Simulation summary

With WC, we obtain for LiMo3O4 (space group Cmmm) (at 20 GPa) a N(E) within ~0.2 eV of E_F of 0.465 states/eV per atom.
Calculations on MnP-type NiSi (applied [010]–[100] shear of +2.25%) with DFT-LDA yield a N(E) within ~0.2 eV of E_F of 0.255 states/eV per atom, an energy difference ΔE with respect to the unstrained lattice of 2.698 meV per atom and a shear stress component of 3.314 GPa.
With DFT (PBEsol), we obtain for delta-AuSn (space group P63/mmc) a N(E) within ~0.2 eV of E_F of 0.318 states/eV per atom and a mean magnitude of the group velocity on the Fermi surface of 11.39 10⁵ m/s.
Calculations on Sc3Ge2Cl (space group P-3m1) with DFT (PBEsol) yield a N(E) within ~0.2 eV of E_F of 0.314 states/eV per atom.